Formula	Space group	Case	Functional	Remark	Formation energy [eV/atom]
Pt₃S₄	Pm3̄n	-	r²SCAN	-	-0.2
Ta₂Mo₃CrN₆	C2/m	-	r²SCAN	-	-0.7
La₂OSe₂	Cmc2₁	-	SevenNet-l3i5 (machine-learned potential)	doubtful: it relaxed to a cell whose proportions differ from the given one's by over 8%	-2.6
IrRhAl₄	C2/m	-	vdW-DF3-opt2	doubtful: it includes the strain energy of another functional's geometry	-0.7
RuPt₅Ag₄Cu₄	P1	-	HSE06	-	0.0
La₂YSb₂	P4/mbm	-	HSE06	doubtful: it includes the strain energy of another functional's geometry	-1.2
InGeTe3	P21/m	-	r²SCAN	-	-0.2
Ga4Si2SeS	I-4	-	HSE06	-	-0.3
Ru₅Co₃Ge₂Si₆	P4mm	-	AM05	doubtful: it includes the strain energy of another functional's geometry	-0.6
LaAlGe₂	P3̄m1	-	OFR2	doubtful: it includes the strain energy of another functional's geometry	-0.6
BaInGaO4	Imma	-	PBEsol	-	-2.0
Ta₈CoNi₃Al₁₂	R3̄m	-	PBEsol	-	-0.4
Ta₈Cr	I4/mmm	-	HSE06	doubtful: it includes the strain energy of another functional's geometry	0.1
ordered Hf₀.₇₅Zr₀.₂₅C	P4/mmm	-	PBEsol	-	-1.0
In₅N₂P₂Sb	I4̄m2	-	r²SCAN	doubtful: it includes the strain energy of another functional's geometry	0.0
YNbSe₄	C2/c	-	MACE-MPA-0 (machine-learned potential)	-	-1.1
ordered LaSe₀.₅S₀.₅Te₂	Amm2	nanosheet, layer count 1	PET-MAD-S 1.6 (machine-learned potential)	doubtful: it includes the strain energy of another functional's geometry	-1.5
Hf₅N₄	I4/m	-	BLYP	doubtful: it includes the strain energy of another functional's geometry	-1.7
ZrInSn₂	P4/mmm	-	PBEsol	-	-0.3
Au₂Cu₃Al₂	C2/m	-	HSE06	doubtful: it includes the strain energy of another functional's geometry	-0.2
SrCu₂Sn	R3̄m	-	r2SCAN-L	doubtful: it includes the strain energy of another functional's geometry	-0.3
Cs₂MgI₄	I4/mmm	-	PET-OMAD-S (machine-learned potential)	-	-1.5
Sn₂AgAu₃In₂Bi₂	P3m1	-	r²SCAN	-	0.0
Pd₂PtCu₂	Pm	-	HSE06	-	-0.1